Calculated properties

We ran r2SCAN+rVV10 on rescaled rev-vdW-DF2 geometries on Pt substituting for one Si atom at a depth of 2.3 Å in Mo/Si-terminated tetragonal MoSi2(110) (remark: the same calculation in rev-vdW-DF2 missed its lab check on pure metals) and found that its Pt-for-Si substitution energy vs. solid platinum and silicon is 2.24 eV and its segregation energy E_seg with respect to the same type of site at a depth of 4.5 Å (negative if this site is favoured) is -0.28 eV.

We ran rev-vdW-DF2 on a single Zr_Ti substitution 2.2 Å below the (100) surface of TiN (remark: this method missed its lab check on pure metals) and found that its Zr-for-Ti substitution energy vs. solid zirconium and titanium is 0.73 eV and its segregation energy E_seg with respect to the same type of site at a depth of 4.2 Å (negative if this site is favoured) is 0.19 eV.

When substitutional Ag on one Al site 5.7 Å below the Al-terminated NiAl(100) surface is calculated with BEEF-vdW on rescaled rev-vdW-DF2 geometries (remark: the same calculation in rev-vdW-DF2 missed its lab check on pure metals; the clean slab may be magnetic), the Ag-for-Al substitution energy vs. solid silver and aluminum is 1.86 eV.

When one iodine atom incorporated on the nickel sublattice of NiSi at 3.3 Å below the Ni/Si-terminated (010) face (unit cell with b < a < c) is calculated with RPBE on rescaled rev-vdW-DF2 geometries (remark: the same calculation in rev-vdW-DF2 missed its lab check on pure metals; metastable, as a structure with a displaced host atom lies over 1 eV lower), the formation energy of substitutional I on the Ni site, with μ_I from gas-phase HI − ½ H2 and μ_Ni from ferromagnetic bulk Ni is 6.23 eV.

We ran rev-vdW-DF2 on I_Ta defect at a depth of 3.3 Å in N-terminated ε-TaN(10-11) (remark: this method missed its lab check on pure metals) and found that its substitutional formation energy E_f (μ_I from gaseous HI minus 1/2 H2, μ_Ta from bulk solid Ta) is 7.25 eV.

We ran RPBE on rescaled rev-vdW-DF2 geometries on a single Ir impurity on a lattice site in the uppermost plane of the stepped (211) surface of Rh (remark: the same calculation in rev-vdW-DF2 missed its lab check on pure metals) and found that its Ir-for-Rh substitution energy vs. solid iridium and rhodium is 0.26 eV and its segregation energy E_seg with respect to the same type of site at a depth of 4.5 Å (negative if this site is favoured) is 0.34 eV.

When H in place of one Sc atom in the top plane of the Sc-terminated ScSi(010) surface (axes c < a < b, H sits at the side of the vacancy, whose formation is included) is calculated with RPBE on rescaled rev-vdW-DF2 geometries (remark: the same calculation in rev-vdW-DF2 missed its lab check on pure metals), the substitutional formation energy of H on the Sc site relative to ½ H2(g) and bulk Sc is 1.98 eV and the segregation energy E_seg with respect to the same type of site at a depth of 4.8 Å (negative if this site is favoured) is -1.06 eV.

We ran rev-vdW-DF2 on one sulfur atom incorporated on the silicon sublattice of TiSi at 0.7 Å below the Si/Ti-terminated (210) face (lattice parameters b < c < a) (remark: this method missed its lab check on pure metals) and found that its substitution energy of S for Si (S referenced to gas-phase H2S minus H2, Si to solid Si) is -0.70 eV and its segregation energy E_seg with respect to the same type of site at a depth of 5.0 Å (negative if this site is favoured) is -0.67 eV.